First-principles data

Formula & Symmetry & Theory & Remark & E$_{f}$ [eV/atom] \\
\hline
SnCdCu$_{2}$Te$_{4}$ & Aem2, #39 & PBEsol & doubtful: it relaxed to a cell whose proportions differ from the given one's by over 8% & -0.12 \\
CoCsO$_{2}$ & Fd$\bar{3}$m, #227 & r²SCAN & - & -1.34 \\